Computed values

According to r²SCAN on r²SCAN+rVV10 geometries, a surface O atom (bonded to Si, and to Hf of the adsorbate; 0.3 Å below the adsorbate-free surface's top heavy atom) beside the adsorbed product of the step O-HfCl3* + N2H4 → O-HfCl2(NHNH2)* + HCl (earlier: HfCl4 binds at O-H and loses Cl as HCl) on α-cristobalite SiO2(101) with 4.9 Q³ silanols/nm² (coverage 0.61 per nm²) (remark: the product may have lower forms) has a Bader charge on O in the ground state of -1.45 e and a Bader charge of O with the core hole (hole charge included) of -0.83 e.